Computed values

At the PBEsol+DMFT level, RhCo5Ir3 (Imm2) shows a largest long-lived d-shell local moment in the paramagnetic state of 0.429 Bohr magnetons, a highest instantaneous on-site magnetic moment of the d electrons of 1.555 Bohr magnetons and a m*/m_band of 1.508.
According to r2SCAN+SOC, the (100) surface of ruthenium monoboride (RuB) (Immm) (thickness t = 4.3 Å) has a density of states N(E) averaged over approximately EF ± 0.2 eV of 0.591 states/eV per atom.
According to HSE06 hybrid DFT, the (100) surface of Sc2Ti2Sn2O (I4/mmm) (8.2 Å film) has a vacuum work function of 3.63 eV.
At the HSE06 hybrid DFT level, the (100) surface of Rh3Ga (Pmmn) (8.7 Å film) shows a calculated E_gap of 0.00 eV.
According to r2SCAN meta-GGA, the (010) surface of Sc6O5 (C2/m) (thickness t = 4.7 Å) has a vacuum work function of 2.92 eV.
According to DFT (PBEsol), a (001) thin film of BiAlO3 (around 10 Å in thickness, indices relative to the ordered structure's axes, outermost Bi exchanged for La) has an ionisation energy of 5.45 eV.
According to r2SCAN meta-GGA, NiPdPt2Bi4 (P2/m) has a calculated E_gap of 0.00 eV.
At the r2SCAN meta-GGA level, a (100) thin film of Pd4AgSn (around 8 Å in thickness, indices relative to the ordered structure's axes, outermost Pd exchanged for Ni) shows a density of states N(E) averaged over approximately EF ± 0.2 eV of 0.654 states/eV per atom, a spin polarization P close to the Fermi level of -40.02 % and a maximum site-projected spin moment of 0.694 Bohr magnetons.